Calculated properties

When the (100) surface of ScCuSSe (C2/m) (12.4 Å film) is calculated with HSE06 hybrid DFT, the theoretical E_g^dir is 1.704 eV.
We ran r2SCAN meta-GGA on neutral H_i in intermetallic La3Au2Ag3 (P-62m) (24-atom cell, chemical potentials of the pure elements) and found that its energy of formation is -0.5 eV.
We ran r2SCAN meta-GGA on neutral Nb_Ti in intermetallic TiNbCo5Al (P4/mmm) (32-atom cell, chemical potentials of the pure elements) and found that its energy of formation is 1.2 eV.
When the (110) surface plane of iridium cobalt germanide IrCoGe2 (P4/mmm) (thickness t = 8.2 Å) is calculated with DFT (PBEsol), the density of states N(E) averaged over approximately E_F ± 0.2 eV is 0.696 states/eV per atom and the largest single-site spin moment (m_max) is 0.000 μ_B.
When La8 Pt2 S3 Se2 Te1 (C2/m) is calculated with DFT (PBEsol), the mean atomic volume is 27 A^3/atom.
We ran SevenNet-l3i5+D3(BJ) (machine-learned potential) on Ba2In2O5 (C2/m) and found that its heat of formation is -2.1 eV atom⁻¹.
When Fe2CoPt3 (P2/m) is calculated with DFT (PBEsol), the longitudinal wave speed c_L in a polycrystal is 4.922 km s⁻¹, the v_t (polycrystal) is 2.642 km s⁻¹ and the Debye temperature from elastic constants is 370.8 K.
We ran AM05 on neutral V_Au in intermetallic Au2Cu2Sn (P4/mbm) (supercell size: 30 atoms) and found that its density of states N(E) averaged over approximately E_F ± 0.4 eV is 0.281 states/eV per atom.
We ran DFT (PBEsol) on the (010) surface of Zr3Ti2N5 (Immm) (8.9 Å film) and found that its electron work function is 2.4 eV.
We ran OFR2 on a neutral Sn vacancy in Sc5Sn3 (P63/mcm) (32-atom cell, Sn-rich) (remark: doubtful: it includes the strain energy of another functional's geometry) and found that its energy of formation is 3.6 eV.
We ran vdW-DF-C09 on neutral V_Hf (5-fold site) in Hf1 S3 Sn1 Te1 (Cm) (supercell size: 24 atoms) and found that its density of states N(E) averaged over approximately E_F ± 0.4 eV is 0.109 states/eV per atom.
When the (11-20) surface plane of intermetallic BaZnAl2 (R-3m) (thickness t = 8.6 Å) is calculated with PET-MAD-S 1.6 (machine-learned potential), the surface formation energy is 0.7 J/m².
When the (10-10) surface plane of intermetallic Ru3CuAl2 (P-3m1) (thickness t = 3.6 Å) is calculated with BEEF-vdW, the theoretical electronic band gap is 0.0 eV.
We ran PET-OMAD-S (machine-learned potential) on the (100) surface plane of intermetallic LaIrZn (Pnma) (thickness t = 10.6 Å) and found that its surface formation energy is 1.4 J/m².
When the (11-20) surface of MnFe4Co (P3m1) (3.6 Å film) is calculated with MEAM (force field), the surface formation energy is 2.2 J/m².
When B1 C3 Ni8 (P422) is calculated with SCAN (remark: doubtful: it includes the strain energy of another functional's geometry), the heat of formation is 0.3 eV atom⁻¹.
When a (010)-oriented slab of chromium boride Cr2B (approximately 7 Å thick, with Mo on the outermost Cr sites) is calculated with MS0 (remark: doubtful), the electron work function is 3.5 eV.
When the (010) surface plane of S2 Sb1 Te3 Y6 (C2/m) (thickness t = 12.3 Å) is calculated with HSE06 hybrid DFT, the density of states N(E) averaged over approximately E_F ± 0.2 eV is 0.428 states/eV per atom.
When As_Sn in C2 Ge1 Si2 Sn1 (P6_3mc) (1 out of 8) is calculated with r2SCAN meta-GGA, the density of states N(E) averaged over approximately E_F ± 0.4 eV is 0.151 states/eV per atom.
We ran rev-vdW-DF2 on a two-dimensional crystal of alpha-TiCl3 (1 ML) and found that its energy of cleavage is 0.2 J/m².
We ran HSE06 hybrid DFT on the (110) surface plane of intermetallic Pd3CuGa2 (P4/mmm) (thickness t = 6.6 Å) (remark: doubtful: it includes the strain energy of another functional's geometry) and found that its surface formation energy is 1.0 J/m².
When Si1 Te2 (P4_12_12) is calculated with DFT (PBEsol) (remark: doubtful: two programs disagree under PBEsol), the mean atomic volume is 31 A^3/atom.
We ran MACE-MPA-0 (machine-learned potential) on the (100) surface plane of intermetallic Nb2Au (P4/nmm) (thickness t = 8.4 Å) and found that its surface formation energy is 1.9 J/m².
We ran DFT (PBEsol) on neutral Al_Ti in Al2 Mn1 Pd1 Pt2 Ti2 (P-4m2) (supercell size: 32 atoms) and found that its density of states N(E) averaged over approximately E_F ± 0.4 eV is 0.527 states/eV per atom.